Simulation summary

With PET-MAD-S 1.6+D3(BJ) (machine-learned potential), we obtain for a neutral vacancy on the sulfur sublattice in rhombohedral gallium(II) sulfide (R3̄m) (S-rich case, periodic cell with 28 atoms) an E_f of 3.5 eV. With HSE06@PBE, we obtain for In2Si2O7 (C2/m) a calculated widest band gap in the vicinity of the Fermi level of 4.469 eV and a calculated HOMO-LUMO gap of 4.469 eV.